Simulation summary

MACE-MPA-0 (machine-learned potential) predicts that delafossite AgAlO₂ (R-3m) (under uniaxial strain of -1.6% in the [1-100] direction) has an E(ε) − E(0) of 2.311 meV per atom and a uniaxial stress (tension positive) of -4.061 GPa.